Calculated properties

HSE06 ΔSCF on r2SCAN geometries gives a Ga atom (with a share of the trapped electrons; neighbours O at 1.82, 1.88 and 1.93 Å; nearest metal Ga at 2.44 Å; 5.41 Å from the defect) at interstitial H (charge -1; as a hydroxyl; nearest metals Ga at 2.4 Å, Zn at 2.5 Å, Zn at 2.7 Å, Ga at 3.2 Å and Ga at 3.2 Å) in amorphous Ga-Zn oxide (Ga:Zn = 2:1) (remark: not checked against measurements; a learned potential made the glass; metals trap two of the electrons; without the cell's charged background, about 0.2 eV higher per unit of positive charge) a Ga 2p binding energy relative to the average for gallium in the defect-free film of -0.85 eV. DD-PBE0 on HSE06 geometries gives C on Al's site next to Mg on Al's site in alpha-Al2O3 (R-3c) (charge +1, spin 1/2, about C1 symmetry, nucleus: O with 2 Al at 1.82 to 1.91 Å and 1 Mg at 1.96 Å, with the most spin) an isotropic ¹⁷O hyperfine constant A_iso of -53.3 MHz, a ¹⁷O dipolar hyperfine coupling T (A∥ = a_iso + 2T) of -130 MHz, an oxygen-17 quadrupole coupling constant (QCC) of -14.8 MHz and a Voronoi spin population of the atom of 0.847 electrons. r2SCAN+rVV10 gives the band of the O-H stretch of weakly hydrogen-bonded OH bonded to Si (one mode per cell) at the reacting site after the step O-H* + SiH3(NiPr2) → O-SiH3* + HNiPr2 on amorphous SiO2 with 4.1 OH per nm² (1.5 nm² cell) (remark: not checked against measurements; one small patch, and a learned potential made the glass; the product may have lower forms) a surface-normal component of the infrared intensity per cell of 5.0 km/mol. r2SCAN on HSE06 geometries predicts that the Sn-Mg pair (Sn_Hf–Mg_Hf) in monoclinic HfO₂ (charge -1, spin 1/2, about C1 symmetry, nucleus: Sn with 7 O at 2.04 to 2.36 Å, part of the defect, 2.21 Å from the atom with the most spin) (remark: this charge is never the stable one) has a Voronoi spin population of the atom of -0.006 electrons. HSE06 ΔSCF on r2SCAN geometries gives an O atom (of a hydroxyl; neighbours Ga at 1.92 Å (which has 4 O), Ga at 1.95 Å (5 O); H at 0.993 Å; 0.99 Å from the defect) at interstitial H (charge +1; as a hydroxyl; nearest metals Ga at 2.3 Å, Ga at 2.4 Å, Ga at 2.7 Å, Ga at 2.9 Å and Ga at 3.0 Å) in amorphous Ga-Zn oxide (Ga:Zn = 5:1) (remark: a learned potential made the glass; without the cell's charged background, about 0.2 eV higher per unit of positive charge) an O 1s binding energy relative to the average for oxygen in the defect-free film of 1.31 eV. r²SCAN gives K on Ti's site in Ti5Si3 (P63/mcm) (the lowest of the inequivalent sites) a magnetic moment on the K atom of 0 μ_B, an Ω_rel of 15.1 Å3, a d_min(K-Si) of 2.73 Å and a d_min(K-Ti) of 2.97 Å. LC-ωPBE-D3(BJ)/SMD//B3LYP-D4 gives Si-O bond rupture in the Si(CF₃)(OH)₂-OSiH₃ model cluster by OH⁻(aq), representing a low-k film or a silane monolayer (with 3 extra explicit water molecules and 1 M etchant, via an associative route) (remark: this method missed its lab check; the change with temperature is unreliable) a log10 of the per-bond transition state theory rate in s⁻¹ at 80 °C in 1 M etchant of 5.3. r2SCAN-D4//ωB97X-D3(BJ) predicts that the gas-phase dissociation NbHEt4 → NbHEt3 + C2H5 (remark: not checked against measurements) has a bond dissociation energy at 0 K of 1.79 eV. r²SCAN gives an added C atom (bonded to 1 Ti at 1.95 Å and 3 Hf at 2.07 to 2.19 Å; 2.1 Å into the monoclinic HfO2(010) from the electrode's outer plane) at interstitial C (2.1 Å into the monoclinic HfO2(010) from the electrode's outer plane) in a stack of monoclinic HfO2(010) between TiN(001) electrodes (remark: one small model of the interface; the stack has a lower, rebuilt form; includes a wider rearrangement of the stack; atoms move off their sites) a ground-state net Bader charge on the carbon atom of -1.79 e and a core-hole-induced increase in on-site electron occupation for bands within about 1 eV of E_F of 0.00. r²SCAN gives an O atom (bonded to 2 In, 1 Ga and 1 Zn; 3.30 Å from the defect) at interstitial H (charge -1; as H on metal; nearest metals In at 1.8 Å, In at 2.2 Å, In at 2.8 Å, Ga at 3.6 Å and In at 3.6 Å) in amorphous In-Ga-Zn oxide (In:Ga:Zn = 3:1:1) (remark: such values missed their lab check; a learned potential made the glass; the structure isn't a minimum in HSE06; usually not the lowest form at this charge; includes a lasting rearrangement of the glass) a ¹⁷O NMR quadrupolar coupling parameter C_Q of 2.09 MHz and a quadrupolar asymmetry parameter η_Q of 0.50. GGA-PBEsol gives the solute element Sn at the (111)-oriented free surface of Co (Fm-3m) (unreconstructed stepped (332) surface, 11.3 Å wide terraces, close-packed B steps with triangular microfacets, one step-edge Co replaced by Sn every 7.3 Å along the edge) a vertical distance above the unrelaxed step edge of 0.34 Å, a lateral position relative to the bulk-terminated step edge (lower-terrace side positive) of 0.20 Å and a d_min(Sn-Co) of 2.56 Å. r²SCAN gives an In atom (bonded to 5 O; to 6 O without the defect; 3.92 Å from the defect) at an O vacancy holding one H (charge +1; as H on metal; the missing O was bonded to 3 In and 1 Zn; nearest metals In at 1.9 Å, In at 2.3 Å, In at 2.3 Å, Zn at 2.7 Å and In at 3.3 Å) in amorphous ternary oxide containing indium and zinc in a mole ratio of 2 to 1 (remark: such values missed their lab check, which had only other elements; a learned potential made the glass) a quadrupole coupling constant C_Q of ¹¹⁵In of -282 MHz and a quadrupolar asymmetry parameter η_Q of 0.84. r2SCAN on a learned potential's geometries predicts that a single N atom inserted into amorphous Ti₃₅Si₂₂N₄₃ (averaged over the simulated samples) (remark: a learned potential made the glass; too high, as those sites weren't relaxed in DFT) has a median energy of its other sites above the most stable of 3.33 eV. r2SCAN on r2SCAN+rVV10 geometries predicts that a Mo atom (bonded to 2 O and 2 Cl, and to 2 C of the surface) of intact adsorbed MoO2Cl2 on bare diamond(100), with symmetric dimers (2×1) (coverage 0.99 per nm²) (remark: partly dissociated, with a bond stretched by over 18%) has a net Bader charge of the molybdenum atom in the ground state of 2.17 e. HSE06 on r2SCAN geometries predicts that P_Si at the C-core 90° Shockley partial in the basal plane of SiC (P6₃mc) (4H polytype, Burgers vector 1/3⟨1-100⟩, line along ⟨11-20⟩, glide plane (0001), core structure: glide set, with the single-period reconstruction, one defect per 12.3 Å of line) (remark: the same calculation in r2SCAN missed its lab check in Si; the clean core has a lower form, which was corrected for) has a dislocation binding energy for a Fermi level 0.51 eV above the valence band maximum, positive if attractive of 0.32 eV and a dislocation binding energy for a Fermi level 2.61 eV above the valence band maximum, positive if attractive of 0.76 eV. TASK on r2SCAN geometries predicts that Sb-doped InGaZnO₄ (R3m, 11.1% of Zn sites substituted, 1.4×10²¹ cm⁻³) (layered Ga/Zn ordering, periodically repeated neutral impurities of C_s symmetry, r2SCAN lattice of the pure host crystal, spin-orbit coupling not included) (remark: not checked against measurements; another form is close in energy, and other methods may prefer it) has an E_F − E_C (rigid-band approximation, undoped host at the same electron concentration) of 1.249 eV and a D(E_F) for rigid bands of the pure host at matched electron density of 2.1e+21 per eV per cm³. r²SCAN predicts that near-interface N_O plus H in an a-HfO₂/a-InGaZn₄O₇ stack (d_int = 6.7 Å (in a-InGaZn₄O₇, from interface #1)) (remark: one site in one model; includes a wider rearrangement of the stack; an unsure charge correction; its depth differs with its charge; the passivant doesn't stay bonded at the defect; not checked against measurements) has a H dissociation energy to interstitial H 5.8 Å into a-InGaZn₄O₇, E_F at the VBM of a-InGaZn₄O₇ of 0.81 eV. RPBE//rev-vdW-DF2 predicts that AlFI on Al-terminated NiAl(100) (remark: the same calculation in rev-vdW-DF2 missed its lab check; some starts fell apart, so it may be short-lived) has a reaction energy to form it from solid aluminum and gaseous HF, HI and H₂ of -3.40 eV. binary-encounter-Bethe (BEB) theory on G0W0 levels//ωB97X-D3(BJ) gives gaseous GeH2FCl (name: chlorofluorogermane) (remark: not checked against measurements) a total electron-impact ionization cross section at 15 eV of 0.679 Å², a total electron-impact ionization cross section at 20 eV of 2.45 Å², a total electron-impact ionization cross section at 30 eV of 5.16 Å², a total electron-impact ionization cross section at 50 eV of 7.45 Å², a total electron-impact ionization cross section at 70 eV of 8.01 Å² and a total electron-impact ionization cross section at 100 eV of 7.89 Å². r2SCAN with HSE06 band edges gives a Si dopant on an O site in ZnO (chemical potentials referenced to the elemental phases) (remark: an unsure finite-size correction; not checked against measurements) a formation energy with the Fermi level at midgap of 2.87 eV and a most stable charge state with the Fermi level at midgap of 4 e. r2SCAN on r2SCAN+rVV10 geometries predicts that the reaction Si-H + HBr → Si-Br + H2 of one molecule with one Si-H bond in hydrogenated amorphous silicon (a-Si:H) containing 10% hydrogen (H₁₂Si₁₀₈ supercell) (one 1.49 Å Si–H bond picked for a low transition state, attacked Si bonded to H at 1.49 Å and Si at 2.32, 2.32 and 2.35 Å, leaving H bonded to 1 Si) (remark: barely checked against measurements; a learned potential made the glass; other bonds change too; some cells of the glass have a lower form; probably about 0.2 eV too low, to judge by coupled cluster on molecules; the highest of 3 saddles; a higher saddle may lie on the way) has a ΔE‡ (relative to the separated gas molecule and glass) of 0.41 eV. spin-polarized r2SCAN+rVV10 on geometries relaxed without spin gives a shorted capacitor of polar (Pca21) ZrO2 (001) on Ti-ended TiN(111) and under Mo(110) (8 cation planes thick, rock-salt TiN and bcc Mo strained to fit the film, abrupt single-domain model, polarization counted from cubic fluorite, polarized toward the top interface) (remark: the same calculation in HSE06 missed its lab check) a Φ_n (P pointing away from the interface) of 0.88 eV, an electron Schottky barrier height with polarization pointing toward the interface of 1.52 eV, a p-type SBH (polarization away from the interface) of 3.54 eV and a p-type SBH (polarization into the interface) of 2.90 eV. r2SCAN with HSE06 band edges predicts that an Au dopant on an In site in ordered In₀.₂₅Al₀.₇₅P (P-43m) (ordered alloy) has an upper limit of the stable charge-state range of 1 e and a lowest stable defect charge state of -2 e. transition-state theory with Eckart tunneling on ωB97M-V//ωB97X-D3(BJ) gives the gas-phase protolysis Ta(OH)3Cl2 + H2O → Ta(OH)4Cl + HCl (remark: this method missed its lab check on rates) a log₁₀ reaction probability per collision (100 °C, high-pressure limit) of -5.2, a log₁₀ reaction probability per collision (200 °C, high-pressure limit) of -5.0, a log₁₀ reaction probability per collision (300 °C, high-pressure limit) of -4.9 and a log₁₀ reaction probability per collision (400 °C, high-pressure limit) of -4.7. binary-encounter-Bethe (BEB) theory on G0W0 levels//ωB97X-D3(BJ) predicts that gaseous WO2(OMe)2 (name: dimethoxodioxotungsten) (remark: not checked against measurements) has a total electron-impact ionization cross section at 100 eV of 16.8 Å², a total electron-impact ionization cross section at 200 eV of 14.1 Å², a total electron-impact ionization cross section at 500 eV of 8.66 Å² and a total electron-impact ionization cross section at 1000 eV of 5.35 Å². r²SCAN predicts that a Co dopant on an Al site in ordered In₀.₂₅Al₀.₇₅As (P-43m) (ordered alloy) has a nearest-neighbor Co-As distance (charge state +1) of 2.34 Å, a Co off-site displacement, q = +1 of 0.01 Å, a nearest-neighbor Co-As distance (charge state -1) of 2.40 Å, a Co off-site displacement, q = -1 of 0.00 Å, a nearest-neighbor Co-As distance (charge state -2) of 2.37 Å and a Co off-site displacement, q = -2 of 0.12 Å. transition-state theory on HSE06-D3(BJ)//r2SCAN+rVV10 predicts that the etch step CF4(g) → CF3 (on 1 O) + F (on 1 Sn) (CF4 breaking its C-F bond) on bare SnO₂ rutile (110) (A_cell = 1.29 nm²) (remark: not checked against measurements; sensitive to the slab's thickness) has a log10 of the forward rate per vacant site (s⁻¹) from the gas at a reactant partial pressure of 1 Torr and 25 °C of -28.8, a log10 of the forward rate per vacant site (s⁻¹) from the gas at a reactant partial pressure of 1 Torr and 250 °C of -15.4, a log10 of the forward rate per vacant site (s⁻¹) from the gas at a reactant partial pressure of 1 Torr and 600 °C of -8.1, a log₁₀[k(25 °C)/s⁻¹] for reaction from the adsorbed complex of -23.3, a log₁₀[k(250 °C)/s⁻¹] for reaction from the adsorbed complex of -8.1 and a log₁₀[k(600 °C)/s⁻¹] for reaction from the adsorbed complex of 0.1. r2SCAN+rVV10 gives an N atom (bonded to 2 C and Hf; one of 2 alike) of intact adsorbed Hf(NMe2)4 on bixbyite In₂O₃ exposing an adsorbate-free (111) plane (at a coverage of 0.56/nm²) a min. N-C bond distance of 1.45 Å, a maximum N–C bond length of 1.46 Å, a d_N-Hf of 2.08 Å and a height above the topmost non-hydrogen atom of the adsorbate-free surface of 3.7 Å. r2SCAN molecular dynamics predicts that one impact of a neutral 25 eV Kr atom on F-modified Si(100) (13.5 F nm⁻² added to the bare p(2×2) buckled-dimer reconstruction) (normal incidence, aimed 0.1 Å from the highest Si atom, on a line passing 1.30 Å from an F 0.8 Å above the top and 1.50 Å from an F 0.6 Å above the top, slab at 0 K) (remark: not checked against measurements; the slab is thin for this impact; one trajectory, not a mean) has a number of the slab's bonds left broken between the atoms that remain, after relaxing of 7 and a number of bonds newly made in the slab between the atoms left, after relaxation of 9. RPBE//rev-vdW-DF2 gives SiH₂Cl₂ adsorbed on Si-terminated Mo₃Si(110) precovered with 8.9 Cl per nm² (slab cell with a surface area of 1.35 nm²) (remark: a rough estimate, and no saddle; the path's top lies elsewhere) a penetration energy of the molecule through the preadsorbed layer vs. gas phase of 3.40 eV. DD-PBE0 on HSE06 geometries predicts that the O-B pair (O_As–B_Ga) in GaAs (charge 0, spin 1/2, about C3v symmetry, nucleus: As with 1 B at 2.06 Å and 3 Ga at 2.47 to 2.49 Å, 2.06 Å from the atom with the most spin, mean of 3 alike) (remark: this charge is never the stable one; the isotropic part lacks core polarization) has a Fermi contact hyperfine constant of ⁷⁵As of -23.3 MHz and a ⁷⁵As anisotropic HFCC (A∥ − A_iso)/2 of 3.13 MHz. HSE predicts that H at an interstitial site in BiSbTe₃ (P2/m) (ordered alloy, chemical potentials referenced to the elemental phases) (remark: an unsure finite-size correction; a lower state may be missing; not checked against measurements) has a formation energy with the Fermi level at midgap of 0.91 eV, a most stable charge state with the Fermi level at midgap of 1 e, a formation energy at the VBM for charge state +1 of 0.59 eV and a formation energy at the VBM for charge state -1 of 1.64 eV.